First-principles data

| formula | space group | theory | E_f [eV atom⁻¹] |
|---|---|---|---|
| ZrGe2Si3N8 | Pm | PBEsol | -0.82 |
| Zn2SnSiN4 | Pc, monoclinic | PET-OMat-S+D3(BJ) (machine-learned potential) | -0.51 |